{"formula": "Ca2Ag3Al5", "sg": "Ibam", "xc": "DFT (r2SCAN)", "average QTAIM atomic volume of Ca [Å^3]": 14.7, "average QTAIM atomic volume of Ag [Å^3]": 30.5, "average QTAIM atomic volume of Al [Å^3]": 16.9}
{"formula": "C3H12Li2N6O7S", "sg": "C2/c", "xc": "r2SCAN+rVV10", "average QTAIM atomic volume of Li [Å^3]": 3.0, "average QTAIM atomic volume of C [Å^3]": 4.1, "average QTAIM atomic volume of O [Å^3]": 16.6, "average QTAIM atomic volume of N [Å^3]": 16.9, "average QTAIM atomic volume of H [Å^3]": 2.9, "average QTAIM atomic volume of S [Å^3]": 3.5}
{"formula": "K4AgCl6", "sg": "P4/mnc", "xc": "r2SCAN+rVV10", "average QTAIM atomic volume of K [Å^3]": 20.3, "average QTAIM atomic volume of Ag [Å^3]": 16.9, "average QTAIM atomic volume of Cl [Å^3]": 32.2}
{"formula": "cubic RbZnF3", "xc": "DFT (r2SCAN)", "average QTAIM atomic volume of Rb [Å^3]": 21.4, "average QTAIM atomic volume of Zn [Å^3]": 8.6, "average QTAIM atomic volume of F [Å^3]": 13.1}
{"formula": "MnAuZn3", "sg": "Cmcm", "xc": "DFT (r2SCAN)", "average QTAIM atomic volume of Mn [Å^3]": 12.0, "average QTAIM atomic volume of Au [Å^3]": 21.4, "average QTAIM atomic volume of Zn [Å^3]": 13.6}
{"formula": "LuY3S4", "sg": "C2/m", "xc": "DFT (r2SCAN)", "average QTAIM atomic volume of Lu [Å^3]": 14.3, "average QTAIM atomic volume of Y [Å^3]": 15.3, "average QTAIM atomic volume of S [Å^3]": 26.3}
{"formula": "spinel Y2ZnS4", "xc": "DFT (r2SCAN)", "average QTAIM atomic volume of Y [Å^3]": 14.2, "average QTAIM atomic volume of Zn [Å^3]": 14.3, "average QTAIM atomic volume of S [Å^3]": 30.6}
{"formula": "Y2PdCuGa4", "sg": "Amm2", "xc": "DFT (r2SCAN)", "average QTAIM atomic volume of Y [Å^3]": 15.4, "average QTAIM atomic volume of Pd [Å^3]": 21.4, "average QTAIM atomic volume of Cu [Å^3]": 16.9, "average QTAIM atomic volume of Ga [Å^3]": 18.6}
{"formula": "L12 ScIr3", "xc": "DFT (r2SCAN)", "average QTAIM atomic volume of Sc [Å^3]": 8.6, "average QTAIM atomic volume of Ir [Å^3]": 17.2}
{"formula": "BaRh12B6", "sg": "R-3m", "xc": "DFT (r2SCAN)", "average QTAIM atomic volume of Ba [Å^3]": 22.6, "average QTAIM atomic volume of Rh [Å^3]": 14.7, "average QTAIM atomic volume of B [Å^3]": 7.5}
{"formula": "Ba2Pd4AlSn", "sg": "P-3m1", "xc": "DFT (r2SCAN)", "average QTAIM atomic volume of Ba [Å^3]": 29.0, "average QTAIM atomic volume of Pd [Å^3]": 25.5, "average QTAIM atomic volume of Al [Å^3]": 15.1, "average QTAIM atomic volume of Sn [Å^3]": 25.2}
{"formula": "Cs2TlGe2I7", "sg": "C2/m", "xc": "r2SCAN+rVV10", "average QTAIM atomic volume of Cs [Å^3]": 41.5, "average QTAIM atomic volume of Tl [Å^3]": 37.6, "average QTAIM atomic volume of Ge [Å^3]": 18.5, "average QTAIM atomic volume of I [Å^3]": 49.0}
{"formula": "YNbC2", "sg": "Pnma", "xc": "DFT (r2SCAN)", "average QTAIM atomic volume of Y [Å^3]": 13.4, "average QTAIM atomic volume of Nb [Å^3]": 12.1, "average QTAIM atomic volume of C [Å^3]": 15.1}
{"formula": "Rb3Y(BO3)2", "sg": "P-3m1", "xc": "DFT (r2SCAN)", "average QTAIM atomic volume of Rb [Å^3]": 25.1, "average QTAIM atomic volume of Y [Å^3]": 12.5, "average QTAIM atomic volume of B [Å^3]": 1.7, "average QTAIM atomic volume of O [Å^3]": 16.8}
{"formula": "Ca2Ir3Al9", "sg": "C2/c", "xc": "DFT (r2SCAN)", "average QTAIM atomic volume of Ca [Å^3]": 13.0, "average QTAIM atomic volume of Ir [Å^3]": 39.9, "average QTAIM atomic volume of Al [Å^3]": 10.1}
{"formula": "La2PdCu3Zn4", "sg": "P-4m2", "xc": "DFT (r2SCAN)", "average QTAIM atomic volume of La [Å^3]": 22.4, "average QTAIM atomic volume of Pd [Å^3]": 21.1, "average QTAIM atomic volume of Cu [Å^3]": 17.5, "average QTAIM atomic volume of Zn [Å^3]": 16.5}
{"formula": "NiCu2", "sg": "Cmcm", "xc": "DFT (r2SCAN)", "average QTAIM atomic volume of Ni [Å^3]": 11.2, "average QTAIM atomic volume of Cu [Å^3]": 11.0}
{"formula": "triplite-type Co2(PO4)F", "xc": "r2SCAN+U", "average QTAIM atomic volume of Co [Å^3]": 9.9, "average QTAIM atomic volume of P [Å^3]": 2.7, "average QTAIM atomic volume of O [Å^3]": 13.5, "average QTAIM atomic volume of F [Å^3]": 12.7}
{"formula": "Ca3LaSe4", "sg": "I4/mmm", "xc": "r2SCAN+rVV10", "average QTAIM atomic volume of Ca [Å^3]": 14.1, "average QTAIM atomic volume of La [Å^3]": 22.5, "average QTAIM atomic volume of Se [Å^3]": 36.6}
{"formula": "LaErO3", "sg": "Pnma", "xc": "DFT (r2SCAN)", "average QTAIM atomic volume of La [Å^3]": 18.8, "average QTAIM atomic volume of Er [Å^3]": 12.3, "average QTAIM atomic volume of O [Å^3]": 14.5}
{"formula": "Sr3LaP3", "sg": "P213", "xc": "r2SCAN+rVV10", "average QTAIM atomic volume of Sr [Å^3]": 19.6, "average QTAIM atomic volume of La [Å^3]": 23.9, "average QTAIM atomic volume of P [Å^3]": 36.9}
{"formula": "LiIrSn4", "sg": "I4/mcm", "xc": "DFT (r2SCAN)", "average QTAIM atomic volume of Li [Å^3]": 3.5, "average QTAIM atomic volume of Ir [Å^3]": 24.2, "average QTAIM atomic volume of Sn [Å^3]": 24.3}
{"formula": "CaAu5In2", "sg": "Immm", "xc": "DFT (r2SCAN)", "average QTAIM atomic volume of Ca [Å^3]": 13.9, "average QTAIM atomic volume of Au [Å^3]": 24.3, "average QTAIM atomic volume of In [Å^3]": 19.3}
{"formula": "MgCrF5", "sg": "P212121", "xc": "r2SCAN+U", "average QTAIM atomic volume of Mg [Å^3]": 4.6, "average QTAIM atomic volume of Cr [Å^3]": 7.5, "average QTAIM atomic volume of F [Å^3]": 13.5}